When Tl2BaZnF6 (space group R-3) is calculated with r2SCAN shifted to the HSE06 gap, the refractive index in the long-wavelength limit is 1.73, the high-frequency dielectric constant is 2.99, the real part of the complex refractive index at 589 nm is 1.76, the birefringence in the long-wavelength limit is 0.025, the Δn at 589 nm is 0.028 and the V-number is 34. When monoclinic SrSbS₃ (space group C2/m, No. 12) is calculated with r2SCAN+rVV10 shifted to the HSE06 gap, the refractive index in the long-wavelength limit is 3.49, the high-frequency dielectric constant is 12.2, the real part of the complex refractive index at 589 nm is 2.94, the birefringence in the long-wavelength limit is 1.760, the Δn at 589 nm is 0.677 and the direct-transition absorption onset at α = 1 × 10⁴ cm⁻¹ is 1.03 eV. When rhombohedral CsAg₂YBr₆ (space group R3, No. 146) is calculated with r2SCAN+rVV10 shifted to the HSE06 gap, the refractive index in the long-wavelength limit is 1.93, the high-frequency dielectric constant is 3.74, the real part of the complex refractive index at 589 nm is 1.99, the birefringence in the long-wavelength limit is 0.013, the Δn at 589 nm is 0.016 and the V-number is 22. When cubic Rb₄BaU₃O₁₂ (space group Im3̄m, No. 229) is calculated with r2SCAN shifted to the HSE06 gap + SOC, the refractive index in the long-wavelength limit is 1.95, the high-frequency dielectric constant is 3.80, the real part of the complex refractive index at 589 nm is 2.00, the V-number is 22, the direct-transition absorption onset at α = 1 × 10⁴ cm⁻¹ is 3.55 eV and the computed offset of the absorption onset above the band gap is 0.27 eV.